Calculated properties

| formula | system | theory | remark | result |
|---|---|---|---|---|
| As on Ga's site near the interface of Al2O3 on cation-terminated In0.5Ga0.5As(001) | 9.3 Å into the In0.5Ga0.5As from interface 2, the lower cation-terminated (001) face of In0.5Ga0.5As against Al2O3, at a site bonded to 4 As | HISS | one site in one model; the same calculation in HSE06 missed its lab check | U_eff = E(q+1) + E(q−1) − 2E(q) at q = +1 0.34 eV |
| arsenic on the gallium site near the HfO2/GaAs(110) interface | depth 4.9 Å in GaAs from interface 2, the lower (110) GaAs face in contact with HfO2, bonded to 4 As | HSE06 | one site in one model; this method missed its lab check | U_eff = E(q+1) + E(q−1) − 2E(q) at q = +1 0.37 eV; U_eff = E(q+1) + E(q−1) − 2E(q) at q = 0 0.94 eV; U_eff = E(q+1) + E(q−1) − 2E(q) at q = -1 -0.65 eV |
| amorphous indium gallium zinc oxide (In:Ga:Zn = 2:1:2 in atomic ratio) with interstitial oxygen | at a site where it rests at charge 0 as a peroxide ion, with O bonded to Zn at 1.99 Å, Zn at 2.05 Å, and O bonded to Ga at 2.10 Å, In at 2.24 Å, Zn at 2.25 Å | HISS | a learned potential made the glass; not checked against measurements, and a related check on crystals missed; a single hole may be bound too weakly; one site in one model | effective two-electron correlation energy (U_eff) -1.94 eV |
| O interstitial near the amorphous Hf0.5Zr0.5O2/amorphous SiO2 interface | in a-Hf0.5Zr0.5O2 4.0 Å from interface 1, nearest neighbours 3 Hf + 1 O when q = +2, 1 Hf + 1 Si when q = -2 | TASK | one site in one model; includes a wider rearrangement of the stack; the defect moves or rebonds away from this site; not converged with the cell's size; its depth differs with its charge; the same calculation in HSE06 missed its lab check | U_eff = E(q+1) + E(q−1) − 2E(q) at q = 0 1.49 eV; U_eff = E(q+1) + E(q−1) − 2E(q) at q = -1 -0.12 eV |
| substitutional Mg on an Al site near the amorphous Al2O3/amorphous InGaZnO4 interface | 0.5 Å from interface 2 in a-Al2O3, coordinated by 4 O | HISS | one site in one model; involves a charge at which the stack's own anions bond to each other; not converged with the cell's size; the same calculation in HSE06 missed its lab check | U_eff = E(q+1) + E(q−1) − 2E(q) at q = 0 -0.29 eV |
| silicon substituted for carbon near the interface of SiO2 with the (11-20) face of 4H-SiC | in 4H-SiC, 6.8 Å from interface 1, site coordinated by 4 Si | HSE06 | one site in one model; this method missed its lab check | U_eff = E(q+1) + E(q−1) − 2E(q) at q = +1 0.49 eV |
| V_Ga near the interface of pseudomorphic Al0.5Ga0.5N on GaN(0001) | 6.2-Å depth in GaN relative to interface 1, (0001) (Ga-polar) GaN face adjoining Al0.5Ga0.5N, bonded to 4 N atoms | r²SCAN | one site in one model; the same calculation in HSE06 missed its lab check | U_eff = E(q+1) + E(q−1) − 2E(q) at q = -1 0.41 eV; U_eff = E(q+1) + E(q−1) − 2E(q) at q = -2 0.41 eV |
| Ga vacancy near the interface of SiO2 on the polar faces of Al0.25Ga0.75N | Al0.25Ga0.75N side of interface 1 (metal face (0001), against SiO2), 5.8 Å deep, coordinated by 4 N | r²SCAN | one site in one model; the defect moves or rebonds away from this site; not converged with the cell's size; an unsure charge correction; a broken-symmetry spin state; the same calculation in HSE06 missed its lab check | U_eff = E(q+1) + E(q−1) − 2E(q) at q = +2 -0.10 eV |
| an O vacancy near the interface of SiO2 on Si0.75Ge0.25(110) strained to Si | 3.4 Å into the amorphous SiO2 from interface 2, at a site bonded to 2 Si | TASK | one site in one model; the carrier is trapped on other atoms nearby; its rebonding leaves an atom further out short of a bond; the same calculation in HSE06 missed its lab check | U_eff = E(q+1) + E(q−1) − 2E(q) at q = +1 -1.52 eV |
| V_O near the orthorhombic Hf0.5Zr0.5O2(100)/amorphous Al2O3 interface | distance from interface 2 into o-Hf0.5Zr0.5O2: 2.8 Å, site bonded to 2 hafnium and 2 zirconium atoms | r²SCAN | one site in one model; the same calculation in HSE06 missed its lab check | U_eff = E(q+1) + E(q−1) − 2E(q) at q = +1 0.16 eV; U_eff = E(q+1) + E(q−1) − 2E(q) at q = 0 1.14 eV; U_eff = E(q+1) + E(q−1) − 2E(q) at q = -1 0.31 eV |
| N on Si's site near the interface of pseudomorphic Si0.75Ge0.25 on Si(001) | 2.4 Å into Si from interface 1, 4-fold Si-coordinated site | r²SCAN | one site in one model; the same calculation in HSE06 missed its lab check | U_eff = E(q+1) + E(q−1) − 2E(q) at q = 0 0.54 eV |
| V_Si near the HfO2/Si(001) interface | 3.0 Å into the Si from interface 2, the lower (001) face of Si against HfO2, at a site bonded to 4 Si | HSE06 | one site in one model; a broken-symmetry spin state; this method missed its lab check | U_eff = E(q+1) + E(q−1) − 2E(q) at q = -1 0.52 eV |
| amorphous indium gallium zinc oxide (In:Ga:Zn = 1:4:1 in atomic ratio) with interstitial oxygen | where, in charge state 0, a peroxide bond joins an O lying 1.94 Å from Ga and 2.22 Å from In to an O lying 1.93 and 2.27 Å from two Ga atoms | HSE06 | a learned potential made the glass; not checked against measurements, and a related check on crystals missed; a single hole may be bound too weakly; one site in one model; a lower form of another sort isn't counted | effective two-electron correlation energy (U_eff) -0.60 eV |
| substitutional P on an In site near the Al2O3/InP(001) interface with In-terminated InP | interface 1 (Al2O3 on the upper cation-terminated (001) face of InP), 0.4 Å into InP, bonded to 3 O + 2 P | HSE06 | one site in one model; a charge may be bound only by the small cell; this method missed its lab check | U_eff = E(q+1) + E(q−1) − 2E(q) at q = 0 1.44 eV; U_eff = E(q+1) + E(q−1) − 2E(q) at q = -1 -0.48 eV |
| interstitial O near the interface of amorphous ZrO2 on amorphous Al2O3 | 5.3 Å into the amorphous ZrO2 from interface 1, bonded to 1 O + 2 Zr at charge +2, bonded to 3 Zr at charge -2 | HSE06 | one site in one model; the defect moves or rebonds away from this site; this method missed its lab check | U_eff = E(q+1) + E(q−1) − 2E(q) at q = +1 0.85 eV |
| interstitial H near the interface of Al2O3 on Si(001) | 0.8 Å into the amorphous Al2O3 from interface 2, the lower (001) face of Si against Al2O3, bonded to 1 O at charge +1, bonded to 1 Si at charge -1 | r²SCAN | one site in one model; the defect moves or rebonds away from this site; its depth differs with its charge; the same calculation in HSE06 missed its lab check | U_eff = E(q+1) + E(q−1) − 2E(q) at q = 0 -1.95 eV |
| near-interface V_Ga at HfO2/GaN(0001) | interface 1: Ga-polar GaN(0001) against HfO2, site 0.9 Å into GaN with 3 N and 1 O neighbours | r²SCAN | one site in one model; the same calculation in HSE06 missed its lab check | U_eff = E(q+1) + E(q−1) − 2E(q) at q = -2 0.43 eV |
| interstitial hydrogen near the SiO2/Si(001) heterointerface | host a-SiO2, depth from interface 1: 2.7 Å, bonded neighbors: 1 O at q = +1, 1 Si at q = -1 | HISS | one site in one model; its depth differs with its charge; the same calculation in HSE06 missed its lab check | U_eff = E(q+1) + E(q−1) − 2E(q) at q = 0 -0.69 eV |
| an O vacancy near the interface of amorphous La2O3 on amorphous HfO2 | 4.3 Å into the amorphous HfO2 from interface 1, at a site bonded to 3 Hf | r²SCAN | one site in one model; a nearby site is lower; a lower state of another sort isn't counted; includes a wider rearrangement of the stack; a lower structure may be missing; the same calculation in HSE06 missed its lab check | U_eff = E(q+1) + E(q−1) − 2E(q) at q = +1 0.75 eV |
| extra hydrogen atom in an interstitial position near the boundary between Al2O3 (amorphous) and In2O3(001) (bixbyite) | host a-Al2O3, depth from interface 2: 4.9 Å, bonded neighbors: 1 O at q = +1, 2 Al at q = -1 | TASK | one site in one model; its depth differs with its charge; the same calculation in HSE06 missed its lab check | U_eff = E(q+1) + E(q−1) − 2E(q) at q = 0 -2.99 eV |
| substitutional In on an Hf site near the amorphous HfO2/amorphous In3GaZn2O8 interface | 2.1 Å from interface 1 in a-HfO2, coordinated by 8 O | HSE06 | one site in one model; involves a charge at which the stack's own anions bond to each other; this method missed its lab check | U_eff = E(q+1) + E(q−1) − 2E(q) at q = 0 -0.54 eV |
| O-site N in amorphous Ga-Zn mixed oxide ([Ga]:[Zn] = 5:1) | at the oxygen site whose three bonds to gallium measured 1.84, 1.88 and 1.90 Å before defect formation | DD-PBE0 | a learned potential made the glass; not checked against measurements, and a related check on crystals missed; a single hole may be bound too weakly; one site in one model | effective two-electron correlation energy (U_eff) 0.69 eV |
| interstitial H near the interface of Hf0.5Zr0.5O2/SiO2 on Si(001) | 0.7 Å into the amorphous SiO2 from interface 2, the first interface of SiO2 with Hf0.5Zr0.5O2, bonded to 1 O at charge +1, bonded to 1 Hf at charge -1 | TASK | one site in one model; the H stays a proton, with its electrons on the stack's own atoms; its depth differs with its charge; the same calculation in HSE06 missed its lab check | U_eff = E(q+1) + E(q−1) − 2E(q) at q = 0 -4.71 eV |
| an interstitial O2 molecule in amorphous In-Ga-Zn oxide (In:Ga:Zn = 3:1:1) | at a site beside a void where it rests at charge 0 as a triplet O2 molecule, with O bonded to no metal, and O bonded to no metal | r²SCAN | a learned potential made the glass; not checked against measurements, and a related check on crystals missed; one site in one model; includes a lasting rearrangement of the glass | effective two-electron correlation energy (U_eff) -0.11 eV |
| interstitial hydrogen near the HfO2/Ge(001) heterointerface | 0.1 Å into the Ge from interface 2, the lower (001) face of Ge against HfO2, bonded to 1 O at charge +1, bonded to 1 O at charge -1 | r²SCAN | one site in one model; includes a wider rearrangement of the stack; the H stays a proton, with its electrons on the stack's own atoms; its depth differs with its charge; the same calculation in HSE06 missed its lab check | U_eff = E(q+1) + E(q−1) − 2E(q) at q = 0 -1.71 eV |
| interstitial oxygen near the interfaces of SiO2 with the two polar faces of GaN | 6.2 Å into the amorphous SiO2 from interface 1, the Ga face, (0001), of GaN against SiO2, bonded to 1 O + 1 Si at charge +1, bonded to 1 Ga + 1 Si at charge -2 | TASK | one site in one model; its depth differs with its charge; the same calculation in HSE06 missed its lab check | U_eff = E(q+1) + E(q−1) − 2E(q) at q = 0 0.36 eV; U_eff = E(q+1) + E(q−1) − 2E(q) at q = -1 1.90 eV |
| Si-site vacancy in the interface region of Al2O3 on a 4H-SiC(0001) substrate | site bonded to 3 C + 1 O, 0.8 Å into 4H-SiC from interface 1 on its Si face (0001) against Al2O3 | r²SCAN | one site in one model; the defect moves or rebonds away from this site; a broken-symmetry spin state; the same calculation in HSE06 missed its lab check | U_eff = E(q+1) + E(q−1) − 2E(q) at q = +1 0.18 eV |
| Ga on the As sublattice near the interface of an In0.5Ga0.5As film pseudomorphic to InP(001) | 3.8 Å into In0.5Ga0.5As from interface 1, local environment 2 Ga + 2 In | HISS | one site in one model; the same calculation in HSE06 missed its lab check | U_eff = E(q+1) + E(q−1) − 2E(q) at q = +1 0.31 eV; U_eff = E(q+1) + E(q−1) − 2E(q) at q = 0 0.47 eV; U_eff = E(q+1) + E(q−1) − 2E(q) at q = -1 0.38 eV |
| vacant O site near the boundary between non-crystalline ZrO2 and non-crystalline SiO2 | distance to interface 2 = 0.6 Å, in a-ZrO2, nearest neighbors 1 × Si, 2 × Zr | r²SCAN | one site in one model; a nearby site is lower; a lower state of another sort isn't counted; includes a wider rearrangement of the stack; not converged with the cell's size; the same calculation in HSE06 missed its lab check | U_eff = E(q+1) + E(q−1) − 2E(q) at q = 0 2.07 eV |
| interstitial H near the interface of Si3N4 on Si(111) | 2.4 Å into the Si from interface 2, bonded to 1 Si at charge +1, bonded to 1 Si at charge -1 | r²SCAN | one site in one model; the same calculation in HSE06 missed its lab check | U_eff = E(q+1) + E(q−1) − 2E(q) at q = 0 -0.49 eV |
| O interstitial near the amorphous HfO2/amorphous InGaZnO4 interface | 0.7 Å inside amorphous InGaZnO4 from interface 2, 1×Hf + 1×In + 1×O bonding in charge state +1, 2×Hf + 1×In in charge state -2 | TASK | one site in one model; the defect moves or rebonds away from this site; the same calculation in HSE06 missed its lab check | U_eff = E(q+1) + E(q−1) − 2E(q) at q = -1 -0.43 eV |
| amorphous indium gallium zinc oxide (In:Ga:Zn = 1:3:2 in atomic ratio) with interstitial oxygen | site hosting a peroxide anion at net defect charge 0, cation–O distances 1.88 Å (Ga) and 2.05 Å (Zn) for one atom, 2.13 Å (Zn) and 2.21 Å (In) for the other | HSE06 | a learned potential made the glass; not checked against measurements, and a related check on crystals missed; a single hole may be bound too weakly; one site in one model; includes a lasting rearrangement of the glass | effective two-electron correlation energy (U_eff) -0.89 eV |